First-principles data

r2SCAN+U predicts that Ba<sub>2</sub>CrTaO<sub>6</sub> (barium chromium tantalum oxide) (Fm-3m, cubic) has a G-modulus of 113 GPa, a modulus of elasticity of 278 GPa, a Poisson's ratio ν of 0.23, a D<sub>calc</sub> of 7.65 g/cm^3, an incompressibility K of 173 GPa and a universal elastic anisotropy (A<sub>U</sub>) of 0.01. r2SCAN predicts that CaTi(BO<sub>3</sub>)<sub>2</sub> (R-3, rhombohedral) has a G-modulus of 65.8 GPa, a modulus of elasticity of 169 GPa, a Poisson's ratio ν of 0.29, a D<sub>calc</sub> of 3.27 g/cm^3, an incompressibility K of 123 GPa and a universal elastic anisotropy (A<sub>U</sub>) of 1.7.